Computed values

C-segregated Mo(110)/3C-SiC(111) coincidence interface, Si-terminated, one solute atom per 0.84 nm², matched at 6:5 surface cells, rotated by 19.5°, SiC strained by 2.3% and 0.2% by r2SCAN meta-GGA (remark: this method missed its lab check; an idealized interface, with no sites tried inside the SiC) -> Rice-Wang change in work of separation per solute atom, solute on the Mo fracture surface (negative if embrittling) -0.24 eV, change in work of separation per unit area (solute on the Mo fracture surface) -0.05 J/m2
interfacial S at coincident Cu(111)/w-AlN(000-1) (N-terminated), one solute atom per 0.72 nm², matched at 13:9 surface cells, rotated by 13.9°, AlN strained by -2.2% and -2.2% by r2SCAN meta-GGA (remark: this method missed its lab check; an idealized interface, with no sites tried inside the AlN; the fracture surfaces are metastable; the conductor would break within itself first) -> Rice-Wang change in work of separation per solute atom, solute on the Cu fracture surface (negative if embrittling) -1.93 eV, change in work of separation per unit area (solute on the Cu fracture surface) -0.43 J/m2
Al substituting for Ti at the coincidence interface of C54 TiSi2(001) with Si-terminated 3C-SiC(111), one solute atom per 0.59 nm², matched at 3:7 surface cells, rotated by 10.7°, SiC strained by 1.6% and 1%, with a the shortest axis and c the longest by RPBE (remark: the same calculation in r2SCAN missed its lab check; an idealized interface, with no sites tried inside the SiC; includes a transfer of charge that parted faces wouldn't have) -> change in ideal work of separation per segregant atom, Rice-Wang thermodynamic model, segregant on the SiC fracture surface (negative if embrittling) -0.75 eV
manganese at the Σ5 (210)[001] symmetric tilt grain boundary in bcc molybdenum, one solute atom per 0.89 nm² by GGA-PBEsol (remark: only its sign in r2SCAN was checked against measurements; the fracture surfaces are metastable) -> Rice-Wang ΔW_sep per solute, most favorable free-surface site on either side of the fracture (< 0 embrittling) -0.07 eV
S substituting for Si at the (011) twin boundary in C54 TiSi2, one solute atom per 1.13 nm², with a the shortest axis and c the longest by r2SCAN meta-GGA (remark: not checked against measurements) -> Rice-Wang embrittlement energy per solute atom, signed negative for embrittlers and positive for cohesion enhancers, solute not redistributed after cleavage -1.75 eV, W_sep(segregated) − W_sep(clean), as-cleaved solute position -0.25 J/m2, surface segregation energy from a substitutional site in bulk TiSi2, solute left at its as-cleaved site (negative if bound) -1.70 eV
Mo substitution for Si at the (110) TB in MnP-type NiSi, one solute atom per 0.68 nm² by r2SCAN meta-GGA (remark: not checked against measurements; the fracture surfaces are metastable) -> Rice-Wang embrittlement energy per solute atom, signed negative for embrittlers and positive for cohesion enhancers, solute not redistributed after cleavage 0.31 eV, W_sep(segregated) − W_sep(clean), as-cleaved solute position 0.07 J/m2, surface segregation energy from a substitutional site in bulk NiSi, solute left at its as-cleaved site (negative if bound) -0.99 eV
IrAl (CsCl prototype), Σ5 (310)[001] symmetric tilt GB, P on Ir site, one solute atom per 0.85 nm² by GGA-PBEsol (remark: not checked against measurements) -> Rice-Wang embrittlement energy per solute atom, signed negative for embrittlers and positive for cohesion enhancers, solute not redistributed after cleavage -0.68 eV
sigma-5 (310)[001] symmetric tilt grain boundary in fcc Cu with Co impurity, one solute atom per 0.81 nm² by r2SCAN meta-GGA (remark: only its sign was checked against measurements) -> Rice-Wang embrittlement energy per solute atom, signed negative for embrittlers and positive for cohesion enhancers, solute not redistributed after cleavage 0.24 eV, W_sep(segregated) − W_sep(clean), as-cleaved solute position 0.05 J/m2
interstitial N at the Σ5 (310)[001] symmetric tilt grain boundary in CsCl-type RuAl, one solute atom per 0.84 nm² by GGA-PBEsol (remark: not checked against measurements) -> Rice-Wang ΔW_sep per solute, most favorable free-surface site on either side of the fracture (< 0 embrittling) -1.44 eV
Si substituting for Al at the coincidence interface of NiAl(110) with bcc Ta(110), one solute atom per 0.70 nm², matched at 2:3 surface cells, rotated by 0°, Ta strained by 0.1% and 0.1% by r2SCAN meta-GGA (remark: this method missed its lab check; an idealized interface, with no sites tried inside the Ta; the conductor would break within itself first) -> Rice-Wang change in work of separation per solute atom, solute on the Ta fracture surface (negative if embrittling) 1.76 eV, change in work of separation per unit area (solute on the Ta fracture surface) 0.41 J/m2
Mg at the coincidence interface of Cu(111) with cubic (3C) SiC(111) terminated by Si, one solute atom per 0.72 nm², matched at 13:9 surface cells, rotated by 13.9°, SiC strained by -1.4% and -1.4% by r2SCAN meta-GGA (remark: this method missed its lab check; an idealized interface, with no sites tried inside the SiC; the conductor would break within itself first; includes a transfer of charge that parted faces wouldn't have) -> change in ideal work of separation per segregant atom, Rice-Wang thermodynamic model, segregant on the SiC fracture surface (negative if embrittling) -0.69 eV, segregation-induced change in W_sep per unit area (solute staying on the SiC fracture surface) -0.15 J/m2
Cu_Al at the NiAl(110)/α-quartz SiO2(0001) coincidence interface with O-terminated SiO2, one solute atom per 1.74 nm², matched at 15:8 surface cells, rotated by 30°, SiO2 strained by 2.9% and 0.8% by GGA-PBEsol (remark: the same calculation in r2SCAN missed its lab check; an idealized interface, with no sites tried inside the SiO2; the partner has distorted; the conductor would break within itself first; the fracture surfaces are metastable; the bare oxygen-rich face may have a lower form) -> change in ideal work of separation per segregant atom, Rice-Wang thermodynamic model, segregant on the NiAl fracture surface (negative if embrittling) -0.65 eV
Co at the Σ5 (310)[001] symmetric tilt grain boundary in bcc Nb, one solute atom per 0.86 nm² by RPBE (remark: only its sign in r2SCAN was checked against measurements; the two sides sheared, so it depends on the coverage) -> Rice-Wang embrittlement energy per solute atom, signed negative for embrittlers and positive for cohesion enhancers, solute not redistributed after cleavage 0.82 eV
S substituting for Ru at the coincidence interface of RuAl(110) with Ta-terminated WC-type TaN(0001), one solute atom per 1.51 nm², matched at 6:10 surface cells, rotated by 24.7°, TaN strained by 1.6% and -0.5% by RPBE (remark: the same calculation in r2SCAN missed its lab check; an idealized interface, with no sites tried inside the TaN; the conductor would break within itself first) -> change in ideal work of separation per segregant atom, Rice-Wang thermodynamic model, segregant on the RuAl fracture surface (negative if embrittling) -1.36 eV
P solute at the Σ3 (112)[1-10] STGB in fcc Ir, one solute atom per 0.72 nm² by r2SCAN meta-GGA (remark: only its sign was checked against measurements) -> Rice-Wang ΔW_sep per solute, most favorable free-surface site on either side of the fracture (< 0 embrittling) -2.58 eV, change in ideal work of separation per area, solute in its most stable free-surface site on either side -0.57 J/m2
B at the Rh(111)/TaN(0001) coincidence interface with Ta-terminated WC-type TaN, one solute atom per 1.00 nm², matched at 16:13 surface cells, rotated by 13.9°, TaN strained by 1.5% and 1.5% by GGA-PBEsol (remark: the same calculation in r2SCAN missed its lab check; an idealized interface, with no sites tried inside the TaN; the conductor would break within itself first) -> change in ideal work of separation per segregant atom, Rice-Wang thermodynamic model, segregant on the TaN fracture surface (negative if embrittling) 0.52 eV
oxygen at the coincidence interface joining the (111) face of copper to the tantalum-terminated (0001) face of trigonal Ta2N, one solute atom per 0.72 nm², matched at 13:9 surface cells, rotated by 13.9°, Ta2N strained by -1.2% and -1.2% by r2SCAN meta-GGA (remark: this method missed its lab check; an idealized interface, with no sites tried inside the Ta2N; the conductor would break within itself first) -> Rice-Wang change in work of separation per solute atom, solute on the Cu fracture surface (negative if embrittling) 0.66 eV, change in work of separation per unit area (solute on the Cu fracture surface) 0.15 J/m2
Ti at the Cu(111)/TaN(0001) coincidence interface with Ta-terminated WC-type TaN, one solute atom per 0.66 nm², matched at 4:3 surface cells, rotated by 30°, TaN strained by -0.6% and -0.6% by GGA-PBEsol (remark: the same calculation in r2SCAN missed its lab check; an idealized interface, with no sites tried inside the TaN; the conductor would break within itself first) -> Rice-Wang change in work of separation per solute atom, solute on the Cu fracture surface (negative if embrittling) 0.20 eV
chlorine at the coherent interface between Rh(111) and Ru(0001), one solute atom per 0.75 nm², matched at 1:1 surface cells, rotated by 0°, Ru strained by -0.6% and -0.6% by GGA-PBEsol (remark: the same calculation in r2SCAN missed its lab check; an idealized interface, with no sites tried inside the Ru; the conductor would break within itself first) -> Rice-Wang change in work of separation per solute atom, solute on the Ru fracture surface (negative if embrittling) -5.08 eV
nitrogen at the coherent interface between copper (111) and bilayer hexagonal BN, one solute atom per 0.66 nm², matched at 1:1 surface cells, rotated by 0°, BN strained by 0.7% and 0.7% by rev-vdW-DF2 (remark: the same calculation in r2SCAN missed its lab check; an idealized interface, with no sites tried inside the BN; includes a transfer of charge that parted faces wouldn't have) -> change in ideal work of separation per segregant atom, Rice-Wang thermodynamic model, segregant on the BN fracture surface (negative if embrittling) 3.39 eV
B segregating to the (21-31) twin boundary of hexagonal close-packed Ru, one solute atom per 0.93 nm² by r2SCAN meta-GGA (remark: only its sign was checked against measurements; the host has moments that may be an artifact) -> Rice-Wang ΔW_sep per solute, most favorable free-surface site on either side of the fracture (< 0 embrittling) 0.45 eV, change in ideal work of separation per area, solute in its most stable free-surface site on either side 0.08 J/m2
C_i at the Σ5 (310)[001] STGB of CsCl-type NiAl, one solute atom per 0.78 nm² by r2SCAN meta-GGA (remark: not checked against measurements; the host has moments that may be an artifact) -> Rice-Wang embrittlement energy per solute atom, signed negative for embrittlers and positive for cohesion enhancers, solute not redistributed after cleavage -0.07 eV, W_sep(segregated) − W_sep(clean), as-cleaved solute position -0.01 J/m2, free-surface segregation energy of an interstitial solute in bulk NiAl, solute at its post-cleavage position without relocation (negative if favourable) -2.07 eV
carbon at the coincidence-lattice interface between Ru(0001) and the Ta-terminated (0001) face of WC-type TaN, one solute atom per 1.01 nm², matched at 16:13 surface cells, rotated by 13.9°, TaN strained by 2.2% and 2.2% by GGA-PBEsol (remark: the same calculation in r2SCAN missed its lab check; an idealized interface, with no sites tried inside the TaN; the conductor would break within itself first) -> Rice-Wang change in work of separation per solute atom, solute on the Ru fracture surface (negative if embrittling) 0.66 eV
interstitial C at the tetragonal WSi2(110)/Si-terminated 3C-SiC(111) coincidence interface, one solute atom per 0.71 nm², matched at 4:9 surface cells, rotated by 0.2°, SiC strained by -1.7% and -2.5% by GGA-PBEsol (remark: the same calculation in r2SCAN missed its lab check; an idealized interface, with no sites tried inside the SiC; includes a transfer of charge that parted faces wouldn't have) -> change in ideal work of separation per segregant atom, Rice-Wang thermodynamic model, segregant on the SiC fracture surface (negative if embrittling) -0.44 eV
W substituting for Al at the Σ3 (111)[1-10] symmetric tilt grain boundary in CsCl-type RhAl, one solute atom per 0.61 nm² by GGA-PBEsol (remark: not checked against measurements; the fracture surfaces are metastable) -> Rice-Wang embrittlement energy per solute atom, signed negative for embrittlers and positive for cohesion enhancers, solute not redistributed after cleavage -0.99 eV
cobalt at the [1-10] tilt Σ3 (111) symmetric coincidence-site-lattice grain boundary in BCC W, one solute atom per 0.70 nm² by r2SCAN meta-GGA (remark: only its sign was checked against measurements) -> Rice-Wang ΔW_sep per solute, most favorable free-surface site on either side of the fracture (< 0 embrittling) 0.23 eV, change in ideal work of separation per area, solute in its most stable free-surface site on either side 0.05 J/m2
Mn at the coincidence interface of Mo(110) with Ta-terminated WC-type TaN(0001), one solute atom per 1.05 nm², matched at 15:14 surface cells, rotated by 0.4°, TaN strained by 1.4% and -0.7% by GGA-PBEsol (remark: the same calculation in r2SCAN missed its lab check; an idealized interface, with no sites tried inside the TaN) -> Rice-Wang change in work of separation per solute atom, solute on the Mo fracture surface (negative if embrittling) -0.20 eV
B in an interstitial site at the commensurate RuAl(110)/TiN(111) interface with N termination on the TiN side, one solute atom per 1.64 nm², matched at 13:21 surface cells, rotated by 11.3°, TiN strained by 1.7% and -1.2% by r2SCAN meta-GGA (remark: this method missed its lab check; an idealized interface, with no sites tried inside the TiN; the host has moments that may be an artifact) -> change in ideal work of separation per segregant atom, Rice-Wang thermodynamic model, segregant on the RuAl fracture surface (negative if embrittling) -0.29 eV, segregation-induced change in W_sep per unit area (solute staying on the RuAl fracture surface) -0.03 J/m2
S replacing Sc at the coincidence interface between Al3Sc(111) and Ti(0001), one solute atom per 0.87 nm², matched at 1:4 surface cells, rotated by 0°, Ti strained by -1.6% and -1.6% by GGA-PBEsol (remark: the same calculation in r2SCAN missed its lab check; an idealized interface, with no sites tried inside the Ti; the conductor would break within itself first) -> change in ideal work of separation per segregant atom, Rice-Wang thermodynamic model, segregant on the Al3Sc fracture surface (negative if embrittling) 0.81 eV
fluorine at the Σ9 (221)[1-10] symmetric tilt grain boundary in fcc rhodium, one solute atom per 0.87 nm² by RPBE (remark: only its sign in r2SCAN was checked against measurements) -> Rice-Wang embrittlement energy per solute atom, signed negative for embrittlers and positive for cohesion enhancers, solute not redistributed after cleavage -2.06 eV
silicon segregated at the W(001)∥TiN(001) coincidence interface, one solute atom per 0.80 nm², matched at 8:9 surface cells, rotated by 45°, TiN strained by -0.2% and -0.2% by RPBE (remark: the same calculation in r2SCAN missed its lab check; an idealized interface, with no sites tried inside the TiN) -> Rice-Wang change in work of separation per solute atom, solute on the W fracture surface (negative if embrittling) -0.95 eV
interstitial H at the Σ5 (310)[001] symmetric tilt grain boundary in θ-CuAl2, one solute atom per 0.91 nm² by RPBE (remark: not checked against measurements) -> Rice-Wang embrittlement energy per solute atom, signed negative for embrittlers and positive for cohesion enhancers, solute not redistributed after cleavage -0.58 eV